DFT results

When the C2 Ta1 Zr1(100) surface in P4/nmm (9.6 Å film) is calculated with MS1 (remark: doubtful), the density of states within about 0.2 eV of the Fermi level is 0.388 states/eV per atom.
When the In1 Sn1(001) surface in Pmmn (20.1 Å film) is calculated with r2SCAN, the density of states within about 0.2 eV of the Fermi level is 0.378 states/eV per atom.
When the Cu1 Ni2 Zr1(100) surface in I4/mmm (7.6 Å film) is calculated with HSE06, the density of states within about 0.2 eV of the Fermi level is 0.660 states/eV per atom.
We ran r2SCAN on Co1 Fe2 Mn1 Pt2 in P4mm and found that its density of states within about 0.2 eV of the Fermi level is 0.458 states/eV per atom, its spin polarisation near the Fermi level is -6.74 % and its largest spin moment on one atom is 3.186 μB.